{"formula": "amorphous oxide of Ga and Zn in the atomic ratio 1:5", "case": "O atom (bonded to 3 Zn; 3.16 Å from the defect) at interstitial H (charge -1; as a hydroxyl; nearest metals Ga at 2.4 Å, Zn at 2.6 Å, Zn at 2.7 Å, Zn at 2.8 Å and Zn at 2.8 Å)", "xc": "DFT-r2SCAN", "remark": "such values missed their lab check; a learned potential made the glass; metals trap two of the electrons, and in HSE06 such forms are almost never as stable as charge +1; includes a lasting rearrangement of the glass", "quadrupole coupling C_Q of ¹⁷O [MHz]": 3.97, "field-gradient asymmetry η": 0.28}
{"formula": "aqueous-phase reaction In(NH2)2(NH3)-NHIn(NH2)2(NH3) + H2O2 breaking the In-N bond but not the O-O bond of H2O2 (cluster model of InN)", "case": "plus 3 explicit H2O, etchant conc. 1 M, route beginning with attachment of the incoming group to the metal", "xc": "ωB97M-V/SMD//B3LYP-D4", "remark": "this method missed its lab check; includes the metal's uptake of water; the metal may hold too few waters; forms with a further bridge, which can be much lower, were left out", "Gibbs energy of the reactant complex relative to the separated reactants (25 °C) [kJ/mol]": -197.3, "Gibbs energy of the first transition state relative to the separated reactants (In-O forms, 25 °C) [kJ/mol]": -183.8, "Gibbs energy of the intermediate relative to the separated reactants (with the bond whole and a new group other than water on the metal, 25 °C) [kJ/mol]": -214.9, "Gibbs energy of the second transition state relative to the separated reactants (In-N breaks, 25 °C) [kJ/mol]": -169.4, "Gibbs energy of the product complex relative to the separated reactants (25 °C) [kJ/mol]": -193.2}
{"formula": "bare Ru(0001)", "case": "band of the symmetric Ru-N stretch of N bonded to two C and two Ru (mixed with the motion of the slab's own bonds; one mode per cell) at the reacting site before the step NMe2* → MeN=CH2* + H* (earlier: NMe2 is adsorbed alone), 1.0 nm² cell", "xc": "rev-vdW-DF2", "mean length of the stretching bonds [Å]": 2.142}
{"formula": "reaction Cu(CF2C(O)CHC(CF3)O)(hfac)* → Cu(CF2C(O)CHC(CF3)O)* + hfac* on Al/Cu-terminated η2-CuAl(001) (axes b < c < a)", "case": "hfac: hexafluoroacetylacetonate", "xc": "harmonic transition-state theory on optB88-vdW//rev-vdW-DF2", "remark": "the same calculation in rev-vdW-DF2 missed its lab check on barriers; only an estimate, as no saddle converged; further bonds break past the saddle", "log10 of the forward rate constant in s⁻¹ (200 °C)": 9.2, "log10 of the forward rate constant in s⁻¹ (300 °C)": 9.8, "log10 of the forward rate constant in s⁻¹ (400 °C)": 10.3, "log10 of the backward rate constant in s⁻¹ (300 °C, per site at unit coverages)": 4.1}
{"formula": "(001)-oriented BaTiO3/BaSnO3 perovskite superlattice", "case": "repeating sequence of 2 then 2 cation planes, unstressed cell", "xc": "DFT (LDA)", "remark": "not checked against measurements", "energy relative to 0.5 perovskite BaTiO3 + 0.5 perovskite BaSnO3 [meV per formula unit]": 17.2}
{"formula": "ZrB2", "sg": "P6/mmm", "case": "O migration by the interstitial mechanism, in the fastest direction, within the (001) plane", "xc": "RPBE + harmonic transition-state theory on rescaled r²SCAN geometries and vibrations", "remark": "not checked against measurements", "log10 of the diffusivity in m²/s (100 °C)": -20.4, "log10 of the diffusivity in m²/s (400 °C)": -14.4, "log10 of the diffusivity in m²/s (800 °C)": -11.5, "activation energy of diffusion (Arrhenius slope at 400 °C) [eV]": 0.99, "log10 of the diffusion prefactor D0 in m²/s (400 °C)": -7.0}
{"formula": "the reaction NbBr5* → NbBr4* + Br* on Si-terminated NbSi2(10-12) precovered with 13.7 Si per nm²", "case": "1.53 nm² cell", "xc": "optB88-vdW//rev-vdW-DF2", "remark": "the same calculation in rev-vdW-DF2 missed its lab check on clean surfaces' barriers; the layer has a lower arrangement that the search missed; the barrier may be too high, as the path starts above the reactants' lowest state; the surface itself rearranges", "energy of the transition state relative to the gas-phase reactant [eV]": -1.49}
{"formula": "α-cristobalite SiO2(101) surface with 4.9 single silanol groups per nm²", "case": "band of the bend of OH bonded to Si (mixed with the Si-O stretch of OH bonded to Si; 3 modes per cell) at the reacting site after the step O-HfCl3* + O → O-HfOCl2* + Cl (earlier: HfCl4 binds at O-H and loses Cl as HCl), 1.6 nm² supercell", "xc": "r²SCAN+rVV10", "remark": "such values missed their lab check in r2SCAN+rVV10; the product may have lower forms", "harmonic wavenumber of the band's lowest mode [cm-1]": 871, "harmonic wavenumber of the band's highest mode [cm-1]": 920}
{"formula": "ZnInGaO4", "sg": "R3m", "case": "V on In's site, ordered model, charge +2, no free-carrier scattering, 1e20 defects/cm³", "xc": "r²SCAN + T-matrix and Boltzmann transport", "remark": "this method missed its lab check on dopants that give free carriers; the defect's scattering is probably a little low; the change in the bonds probably reaches beyond the atoms calculated; the real, disordered material conducts heat much less well", "lattice thermal conductivity at 300 K (along c) [W/(m K)]": 14.0}
{"formula": "O vacancy near the interface of HfO2/SiO2 on Si(001) (model 2)", "case": "3.7 Å into the amorphous HfO2 from interface 3, the second SiO2/HfO2 interface, bonded to 3 hafnium atoms", "xc": "DFT-HSE06", "remark": "one site in one model", "net spin moment (charge state 0) [μB]": 0.00, "shortest distance across the vacancy, Hf-Hf (charge state 0) [Å]": 3.28}
{"formula": "θ-Al2O3", "sg": "C2/m", "case": "vacancy of Al, on the Al site with 4 O neighbours at a mean 1.77 Å, net spin 2 μB at charge +1 and 3 μB at charge 0", "xc": "HISS", "remark": "the spin is unsure; one vibration describes it poorly; from an extrapolated curve; such values missed their lab check", "Huang Rhys factor (charge 0, from the geometry of charge +1)": 150}
{"formula": "amorphous Ga2O3", "case": "Ga atom (bonded to 5 O at 1.90 to 2.19 Å), quenched structure 7, no defects", "xc": "HSE06 on r²SCAN geometries", "remark": "such values missed their lab check; a learned potential made the glass", "quadrupole coupling C_Q of ⁷¹Ga [MHz]": 5.1}
{"formula": "zinc-blende Si0.5Ge0.5", "sg": "F-43m, No. 216", "case": "Fe-for-Si substitution (FeSi), an ordered alloy, charge 0, spin 2, about C3v symmetry, nucleus: Si with 4 Ge at 2.40 to 2.42 Å, 3.88 Å from the atom with the most spin, mean of 3 alike", "xc": "PBEsol on HSE06 geometries", "remark": "not a gapped ground state in this method; the isotropic part lacks core polarization", "isotropic ²⁹Si hyperfine coupling a [MHz]": -3.67, "axial ²⁹Si hyperfine coupling b (A∥ = a + 2b) [MHz]": -0.38}
{"formula": "wurtzite GaN", "case": "Cd-Ga pair (Cd_Ga–Ga_i), charge +2, atom: Ga with 4 N at 1.85 to 2.06 Å, 1 Cd at 2.40 Å and 3 Ga at 2.55 to 2.66 Å, part of the defect", "xc": "r²SCAN ΔSCF", "remark": "such values missed their lab check, which had only other elements", "core-level Ga 2p binding-energy shift (relative to the perfect crystal) [eV]": 1.76, "initial-state part of the Ga 2p shift (relative to the perfect crystal) [eV]": 1.94, "final-state (screening) part of the Ga 2p shift (relative to the perfect crystal) [eV]": -0.18}
{"formula": "P/Pt(100) (single adatom)", "xc": "r²SCAN+rVV10", "remark": "not checked against measurements", "adsorption energy from the free atom (negative if bound) [eV]": -6.803}
{"formula": "gas-phase dissociation GaH2(hmds)⁺ → GaH(hmds)⁺ + H", "case": "hmds: bis(trimethylsilyl)amido", "xc": "ωB97M-V//ωB97X-D3(BJ)", "remark": "not checked against measurements", "dissociation energy at 0 K [eV]": 1.23}
{"formula": "Si-Si bond cleavage in SiF3-SiH2OH (a cluster model of silicon) by F⁻ in aqueous solution", "case": "explicit solvation by 3 further H2O, 1 mol dm⁻³ etchant, by an associative mechanism", "xc": "ωB97M-V/C-PCM//B3LYP-D4", "remark": "this method missed its lab check", "Gibbs energy barrier at 25 °C (largest rise from the reactants or any minimum reached first) [kJ/mol]": 77.3, "log10 of the Eyring rate per bond in s⁻¹ (25 °C, 1 mol/L of etchant)": -0.8}
{"formula": "bare Ge(100) slab with p(2×2) dimer buckling", "case": "S atom (bonded to 2 C) of intact adsorbed thiophene, coverage 0.78 × 10¹⁴ cm⁻²", "xc": "PBEsol ΔSCF on r²SCAN+rVV10 geometries", "remark": "not checked against measurements; less sure, as electrons probably drifted into a level that the hole pulls down", "core-level S 2p3/2 binding-energy shift (relative to S bonded to 2 C in gaseous thiophene) [eV]": -2.34}
{"formula": "initially bare W(110), then modified (added O: 4.7 per nm²)", "case": "recoil ejection of WO from the surface, kick along the outward normal to the group WO as a whole with ligands that it shared with its neighbours, which has 10 W-W, 1 W-O and 2 O-W bonds to the surface and whose W lies 1.15 Å below the highest atom, 0.85 nm² cell at 0 K, one trajectory after a recoil of 16.07 eV, the departing fragment being the kicked atoms with any ligands that hung on them, less any that have broken away", "xc": "r²SCAN molecular dynamics", "magnetic moment within the departing fragment's atomic spheres (at 14.51 fs) [μB]": 0.00, "magnetic moment within the departing fragment's atomic spheres (at 29.15 fs) [μB]": 0.00, "magnetic moment within the departing fragment's atomic spheres (at 44.85 fs) [μB]": 1.31, "magnetic moment within the departing fragment's atomic spheres (at 62.08 fs) [μB]": 2.72, "magnetic moment within the departing fragment's atomic spheres (at 80.08 fs) [μB]": 2.99, "magnetic moment within the departing fragment's atomic spheres (at 104.08 fs) [μB]": 3.02}
{"formula": "loss of one H atom from adsorbed CH3C(O)2CHC(O)O to the Rh(100) surface, leaving CH3C(O)2CC(O)O* and H*", "xc": "rev-vdW-DF2", "remark": "not checked against measurements", "reaction energy (each species adsorbed separately) [eV]": 0.12}
{"formula": "3C-SiC", "case": "Au in an interstitial position (Au_i)", "xc": "DD-RSH-CAM", "remark": "a lower state may be missing; the guest may have taken a host atom's site; this method missed its lab check on levels", "zero phonon line (electron capture at charge +2) [eV]": 1.67, "relaxation energy (electron capture at charge +2) [eV]": 0.29, "mean phonon energy (electron capture at charge +2) [meV]": 79, "lower bound on the Huang Rhys factor (electron capture at charge +2)": 3.7, "classical barrier to nonradiative capture (electron capture at charge +2) [eV]": 1.62, "emission peak if radiative (electron capture at charge +2) [eV]": 1.38}
{"formula": "OH-covered monoclinic HfO2(-111) (2.3 terminal OH nm⁻², 2.3 bridging OH nm⁻²)", "case": "band of the Mo-O stretch of O bonded to Mo (one mode per cell) at the reacting site after the step O-H* + MoF6 → O-MoF5* + HF, 1.3 nm² supercell", "xc": "rev-vdW-DF2", "remark": "not checked against measurements; other bonds also changed, which the equation doesn't show; the product may have lower forms", "infrared intensity (per cell, field normal to the surface) [km/mol]": 4.0}
{"formula": "Y-doped antipolar orthorhombic Pbca HfO2 with 6.25% Y on the cation sites and 1.56% charge-compensating O vacancies on the O sites", "case": "on a (001) polar-phase template at 0% epitaxial strain, in its own energetically favored orientation, one Hf30Y2O63 quasirandom configuration", "xc": "HSE06 on r²SCAN+rVV10 geometries", "remark": "not checked against measurements", "computed band gap (counting any defect levels) [eV]": 5.54}
{"formula": "quartz-type GeO2", "case": "F-vacancy pair (FO–VGe), charge -3, atom: Ge with 1 F at 1.72 Å and 3 O at 1.74 to 1.75 Å, 1.7 Å from the defect", "xc": "DFT-r2SCAN", "Bader charge of Ge (ground state) [e]": 2.56, "change in the Bader charge of Ge (from the perfect crystal) [e]": 0.04}